Computed values

| crystal | space group | theory | remark | result | experiment |
|---|---|---|---|---|---|
| Cs3GaGe2O7 | C2/c | r2SCAN shifted to the HSE06 gap | - | direct optical absorption onset E_onset at 1 μm⁻¹ 5.30 eV; theoretical absorption threshold measured from the band-gap energy 0.32 eV; direct optical absorption onset E_onset at 10 μm⁻¹ 6.28 eV; optical absorption coefficient for vertical transitions at a wavelength of 589 nm 0.00 per μm; photovoltaic efficiency limit of a 0.5 μm film from direct optical transitions 0.0 % | - |
| triclinic CoOs₂F₁₂ | P1̄, #2 | r2SCAN+U+rVV10 | - | valence band DOS mass 11 m_e; hole effective density of states (Nv) at room temperature 9.8e+20 per cm³; separation of the two highest valence bands in the VBM spin channel 0.00 eV | - |
| La5Mo4O16 | P1 | r2SCAN+U | - | me* (DOS) 7.1 m_e; effective density of states in the conduction band at room temperature 4.7e+20 per cm³; spacing of the two lowest conduction bands in the spin channel of the CBM 0.02 eV; E_CBM(opposite spin) − E_CBM 0.20 eV; hole mass 3.9 m_e; valence band DOS mass 3.7 m_e | - |
| rhombohedral Sc₄Rh₂Cu | R3̄m, #166 | r²SCAN | - | mean atoms-in-molecules (AIM) charge on Sc 1.48 e; mean atoms-in-molecules (AIM) charge on Rh -2.42 e; mean atoms-in-molecules (AIM) charge on Cu -1.07 e | - |
| trigonal SrTaAsO₆ | P312, #149 | r²SCAN | - | rigidity modulus 51.0 GPa; Young's modulus 133 GPa; Poisson's ratio (μ) 0.30; mass density 6.00 g cm⁻³; bulk modulus of elasticity 99.5 GPa; universal anisotropy 1.4 | - |
| orthorhombic La₅Rh₂In₂ | Cmce, #64 | r²SCAN | - | n(In 5s) per atom summed over filled states 1.3; occupied In 5s band center relative to the Fermi level -5.25 eV; n(In 5p) per atom summed over filled states 2.0; occupied In 5p band center relative to the Fermi level -1.20 eV | - |
| rhombohedral Mg₄Pt₂Zn | R3̄m, #166 | r²SCAN | metallic, and in good metals electrons carry most of the heat | B/G 3.41; longitudinal elastic wave velocity (vl) 4.02 km/s; transverse acoustic velocity 1.85 km/s; Debye sound velocity vD 2.08 km/s; Debye temperature TD 238 K; minimum phonon thermal conductivity 0.63 W/m-K | - |
| Li2Pt(OH)6 | P-3 | r2SCAN+rVV10 | - | second-order elastic constant C15 3.8 GPa | - |
| hexagonal CoZn₃ | P6₃/mmc, #194 | r²SCAN | - | real relative permittivity (n² − k²) at 633 nm -7.6; dielectric loss factor ε″ at 633 nm wavelength 22 | - |
| inverse Heusler Fe₂NiSi | - | r²SCAN | - | reflectance (λ = 450 nm) 50 %; reflectance (λ = 550 nm) 51 %; reflectance (λ = 633 nm) 54 %; reflectance (λ = 650 nm) 54 % | - |
| trigonal K₃LaSb₂O₆ | P3̄m1, #164 | r²SCAN | - | electron effective mass in the ab plane 0.82 m_e; electron effective mass along c 1.9 m_e | - |
| C18H15BrF3NO | P1 | r2SCAN+rVV10 | - | main component Vzz of the EFG tensor at O -14.8 ×10²¹ V/m²; asymmetry parameter η of the O EFG tensor 0.32; magnitude of the O quadrupole coupling constant 9.16 MHz; highest O NQR frequency 2.70 MHz; main component Vzz of the EFG tensor at N -6.99 ×10²¹ V/m²; asymmetry parameter η of the N EFG tensor 0.37 | - |
| LaGa4 | Imma | r²SCAN | - | plasma energy ħω_p 4.64 eV; square root of the mean-square Fermi velocity 6.56 ×10⁵ m/s; ρ·λ 16.2 ×10⁻¹⁶ Ω m²; ωp,min 4.18 eV; max. plasma freq. 5.32 eV; best-axis ρλ 13.3 ×10⁻¹⁶ Ω m² | - |
| RbKGe2Br6 | C2/c | r2SCAN+rVV10 | - | minimum Ge–Br interatomic distance 2.48 angstrom; minimum K–Br interatomic distance 3.36 angstrom; minimum Rb–Br interatomic distance 3.41 angstrom | - |
| NiS | P42/mnm | r²SCAN | - | E_f -0.46 eV per atom | NiS (phase not stated): formation enthalpy -20.4 kcal/mol (291 K, precipitated solid) |
| monoclinic Cs₃Pm₂SmTe₆ | C2/m, #12 | r2SCAN+rVV10 | - | b-axis hole effective mass 0.39 m_e; a-axis hole mass mh,a 0.39 m_e; effective mass of holes along c* 2.5 m_e | - |